First-principles data

With PET-OMAD-S (machine-learned potential), we obtain for SrHN (I4mm) a shear modulus (Hill average) of 25.79 GPa, a Young's modulus (Hill average) of 67.70 GPa, an elastic constant C11 of 126.7 GPa, an elastic constant C12 of 24.12 GPa, an elastic constant C13 of 27.80 GPa and an elastic constant C33 of 129.0 GPa. With PET-OMat-S (machine-learned potential), we obtain for ordered CuGaSe0.5Te1.5 (C2, #5) a shear modulus (Hill average) of 23.60 GPa, a Young's modulus (Hill average) of 61.16 GPa, a Poisson's ratio (Hill average) of 0.296, a longitudinal speed of sound in a polycrystal of 3.795 km/s, a transverse speed of sound in a polycrystal of 2.043 km/s and an elastic Debye temperature of 227.1 K. With DFT-r2SCAN, we obtain for ordered Sn0.5Ge0.5Te2 (P-42c, #112) (remark: doubtful: it relaxed to a cell whose proportions differ from the given one's by over 8%) a shear modulus (Hill average) of 7.49 GPa, a Young's modulus (Hill average) of 19.60 GPa, an elastic constant C11 of 28.51 GPa, an elastic constant C12 of 4.42 GPa, an elastic constant C13 of 18.58 GPa and an elastic constant C33 of 26.48 GPa. Calculations on KLaPbSeTe2 (Cmcm, #63) with MACE-MPA-0 (machine-learned potential) yield a shear modulus (Hill average) of 4.64 GPa, a Young's modulus (Hill average) of 12.53 GPa, a Poisson's ratio (Hill average) of 0.351, a longitudinal speed of sound in a polycrystal of 1.969 km/s, a transverse speed of sound in a polycrystal of 0.944 km/s and an elastic Debye temperature of 93.78 K. With PET-MAD-S 1.6 (machine-learned potential), we obtain for CuInZnZr (F-43m, #216) a shear modulus (Hill average) of 30.01 GPa, a Young's modulus (Hill average) of 81.68 GPa, an elastic constant C11 of 129.0 GPa, an elastic constant C12 of 82.22 GPa, an elastic constant C44 of 35.46 GPa and a Poisson's ratio (Hill average) of 0.361. Calculations on Ti2In2N (R-3m) with PET-MAD-S 1.6 (machine-learned potential) yield a shear modulus (Hill average) of 63.40 GPa, a Young's modulus (Hill average) of 158.9 GPa, an elastic constant C11 of 191.1 GPa, an elastic constant C12 of 61.61 GPa, an elastic constant C13 of 57.83 GPa and an elastic constant C33 of 233.7 GPa. With PET-OMAD-S (machine-learned potential), we obtain for Sc3ZnN (Pm-3m) a shear modulus (Hill average) of 73.01 GPa, a Young's modulus (Hill average) of 180.3 GPa, an elastic constant C11 of 209.4 GPa, an elastic constant C12 of 65.49 GPa, an elastic constant C44 of 73.72 GPa and a Poisson's ratio (Hill average) of 0.235. With DFT-PBEsol, we obtain for AlBiO3 (R-3, #148) a shear modulus (Hill average) of 30.80 GPa, a Young's modulus (Hill average) of 74.66 GPa, an elastic constant C11 of 203.5 GPa, an elastic constant C12 of 63.32 GPa and an elastic constant C13 of 18.93 GPa. Calculations on ordered LaTa0.5Nb0.5Se4 (C2, #5) with PET-OMAD-S (machine-learned potential) yield a shear modulus (Hill average) of 15.13 GPa, a Young's modulus (Hill average) of 41.08 GPa, a Poisson's ratio (Hill average) of 0.358, a longitudinal speed of sound in a polycrystal of 3.285 km/s, a transverse speed of sound in a polycrystal of 1.545 km/s and an elastic Debye temperature of 175.1 K. Calculations on AgCuTi2 (P4mm, #99) with PET-MAD-S 1.6 (machine-learned potential) yield a shear modulus (Hill average) of 53.24 GPa, a Young's modulus (Hill average) of 138.8 GPa, an elastic constant C11 of 157.0 GPa, an elastic constant C12 of 109.5 GPa, an elastic constant C13 of 95.92 GPa and an elastic constant C33 of 146.0 GPa. With SevenNet-l3i5 (machine-learned potential), we obtain for C2SiTiW2 (Cm, #8) (remark: doubtful: it relaxed to a cell whose proportions differ from the given one's by over 8%) a shear modulus (Hill average) of 70.91 GPa, a Young's modulus (Hill average) of 192.6 GPa, a Poisson's ratio (Hill average) of 0.358, a longitudinal speed of sound in a polycrystal of 5.446 km/s, a transverse speed of sound in a polycrystal of 2.559 km/s and an elastic Debye temperature of 375.1 K. With PET-OMat-S (machine-learned potential), we obtain for Co2CsP2 (I4/mmm, #139) a shear modulus (Hill average) of 32.04 GPa, a Young's modulus (Hill average) of 79.49 GPa, an elastic constant C11 of 116.8 GPa, an elastic constant C12 of 27.68 GPa, an elastic constant C13 of 30.72 GPa and an elastic constant C33 of 64.06 GPa. With DFT-PBEsol, we obtain for Nb2Se5 (C2/c, #15) a shear modulus (Hill average) of 26.94 GPa, a Young's modulus (Hill average) of 67.94 GPa, a Poisson's ratio (Hill average) of 0.261, a longitudinal speed of sound in a polycrystal of 3.723 km/s, a transverse speed of sound in a polycrystal of 2.117 km/s and an elastic Debye temperature of 246.7 K. With PET-OMat-S (machine-learned potential), we obtain for BaGaPtZn2 (I4mm, #107) a shear modulus (Hill average) of 13.82 GPa, a Young's modulus (Hill average) of 38.23 GPa, an elastic constant C11 of 78.57 GPa, an elastic constant C12 of 28.39 GPa, an elastic constant C13 of 53.84 GPa and an elastic constant C33 of 71.23 GPa. With DFT-PBEsol, we obtain for CuAuCdSnTe4 (I-4) a shear modulus (Hill average) of 16.81 GPa, a Young's modulus (Hill average) of 45.40 GPa, an elastic constant C11 of 64.42 GPa, an elastic constant C12 of 44.24 GPa, an elastic constant C13 of 43.54 GPa and an elastic constant C33 of 63.70 GPa. With PET-OMat-S (machine-learned potential), we obtain for CaScS2 (R-3m) a shear modulus (Hill average) of 47.07 GPa, a Young's modulus (Hill average) of 116.8 GPa, an elastic constant C11 of 132.7 GPa, an elastic constant C12 of 37.60 GPa, an elastic constant C13 of 53.15 GPa and an elastic constant C33 of 124.1 GPa. Calculations on HfI6Li2 (R-3, #148) with PET-OMat-S+D3(BJ) (machine-learned potential) yield a shear modulus (Hill average) of 11.08 GPa, a Young's modulus (Hill average) of 27.03 GPa, an elastic constant C11 of 39.61 GPa, an elastic constant C12 of 10.99 GPa, an elastic constant C13 of 5.39 GPa and an elastic constant C33 of 26.13 GPa. With DFT-PBEsol, we obtain for F6MoNi (R-3, #148) a shear modulus (Hill average) of 27.06 GPa, a Young's modulus (Hill average) of 63.34 GPa, an elastic constant C11 of 56.70 GPa, an elastic constant C12 of -0.26 GPa, an elastic constant C13 of 29.94 GPa and an elastic constant C33 of 90.11 GPa. Calculations on ordered Cs0.5Rb0.5LiHgS2 (Cmm2, #35) with PET-MAD-S 1.6 (machine-learned potential) yield a shear modulus (Hill average) of 9.41 GPa, a Young's modulus (Hill average) of 24.50 GPa, a Poisson's ratio (Hill average) of 0.302, a longitudinal speed of sound in a polycrystal of 2.660 km/s, a transverse speed of sound in a polycrystal of 1.416 km/s and an elastic Debye temperature of 157.1 K. With PET-OMAD-S (machine-learned potential), we obtain for half-Heusler GePtTi a shear modulus (Hill average) of 58.20 GPa, a Young's modulus (Hill average) of 155.2 GPa, an elastic constant C11 of 205.9 GPa, an elastic constant C12 of 130.1 GPa, an elastic constant C44 of 77.54 GPa and a Poisson's ratio (Hill average) of 0.334. Calculations on ordered Mo0.75W0.25O3 (P1, #1) with PET-OMat-S (machine-learned potential) yield a shear modulus (Hill average) of 30.32 GPa, a Young's modulus (Hill average) of 73.06 GPa, a highest zone-centre vibration of the computed cell of 964.8 cm⁻¹, an energy of mixing from WO3 and MoO3 in the P21/c structure of 8.958 meV/atom, a Poisson's ratio (Hill average) of 0.205 and a longitudinal speed of sound in a polycrystal of 4.076 km/s. With PET-MAD-S 1.6+D3(BJ) (machine-learned potential), we obtain for FrLaS2 (P6_3/mmc, #194) a shear modulus (Hill average) of 20.40 GPa, a Young's modulus (Hill average) of 52.10 GPa, an elastic constant C11 of 75.04 GPa, an elastic constant C12 of 25.34 GPa, an elastic constant C13 of 22.12 GPa and an elastic constant C33 of 62.50 GPa. Calculations on SrCaBi4O8 (Cm) with HSE06+D3(BJ) yield a shear modulus (Hill average) of 23.52 GPa, a Young's modulus (Hill average) of 58.08 GPa, a highest zone-centre vibration of the computed cell of 706.9 cm⁻¹, an energy of mixing from SrBi2O4 and CaBi2O4 in the C2/m structure of 2.821 meV/atom and a Poisson's ratio (Hill average) of 0.235. With Stillinger-Weber (force field), we obtain for Cd4HgSe6Zn (P3m1, #156) a shear modulus (Hill average) of 28.18 GPa, a Young's modulus (Hill average) of 72.29 GPa, an elastic constant C11 of 98.77 GPa, an elastic constant C12 of 38.10 GPa, an elastic constant C13 of 32.58 GPa and an elastic constant C33 of 94.99 GPa. With PET-OMAD-S (machine-learned potential), we obtain for PtSiTi (Pnma, #62) a shear modulus (Hill average) of 89.66 GPa, a Young's modulus (Hill average) of 231.9 GPa, a Poisson's ratio (Hill average) of 0.293, a longitudinal speed of sound in a polycrystal of 5.450 km/s, a transverse speed of sound in a polycrystal of 2.947 km/s and an elastic Debye temperature of 401.3 K. Calculations on CsFeGeKTe4 (I222, #23) with PET-OMat-S (machine-learned potential) yield a shear modulus (Hill average) of 6.34 GPa, a Young's modulus (Hill average) of 16.75 GPa, a highest zone-centre vibration of the computed cell of 247.2 cm⁻¹, an energy of mixing from K2FeGeTe4 and Cs2FeGeTe4 in the I-42m structure of 9.316 meV/atom, a Poisson's ratio (Hill average) of 0.322 and a longitudinal speed of sound in a polycrystal of 2.305 km/s. With GFN1-xTB (tight binding), we obtain for AlAsB3P3 (Pmm2, #25) a shear modulus (Hill average) of 75.10 GPa, a Young's modulus (Hill average) of 188.2 GPa, a Poisson's ratio (Hill average) of 0.253, a Vickers hardness (empirical estimate) of 11.34 GPa, a longitudinal speed of sound in a polycrystal of 8.295 km/s and a transverse speed of sound in a polycrystal of 4.770 km/s. Calculations on AlBi2Tl (I-42d, #122) with SevenNet-0 (machine-learned potential) yield a shear modulus (Hill average) of 8.30 GPa, a Young's modulus (Hill average) of 22.75 GPa, an elastic constant C11 of 36.36 GPa, an elastic constant C12 of 22.41 GPa, an elastic constant C13 of 27.21 GPa and an elastic constant C33 of 40.40 GPa. Calculations on Se3W (Im-3, #204) with PET-OMAD-S (machine-learned potential) yield a shear modulus (Hill average) of 43.41 GPa, a Young's modulus (Hill average) of 109.5 GPa, an elastic constant C11 of 129.8 GPa, an elastic constant C12 of 49.57 GPa, an elastic constant C44 of 45.78 GPa and a Poisson's ratio (Hill average) of 0.261. Calculations on RhCu2In (P4/mmm) with MACE-MPA-0 (machine-learned potential) yield a shear modulus (Hill average) of 56.76 GPa, a Young's modulus (Hill average) of 149.8 GPa, an elastic constant C11 of 190.3 GPa, an elastic constant C12 of 144.4 GPa, an elastic constant C13 of 100.9 GPa and an elastic constant C33 of 182.2 GPa. With MACE-MPA-0 (machine-learned potential), we obtain for CsPSn (R3m, #160) a shear modulus (Hill average) of 16.88 GPa, a Young's modulus (Hill average) of 41.95 GPa, an elastic constant C11 of 49.76 GPa, an elastic constant C12 of 14.54 GPa, an elastic constant C13 of 15.73 GPa and an elastic constant C33 of 53.31 GPa. With PET-OMAD-S (machine-learned potential), we obtain for HfTe2 (P-3m1, #164) a shear modulus (Hill average) of 20.31 GPa, a Young's modulus (Hill average) of 48.81 GPa, an elastic constant C11 of 73.09 GPa, an elastic constant C12 of 14.58 GPa, an elastic constant C13 of 12.21 GPa and an elastic constant C33 of 35.60 GPa.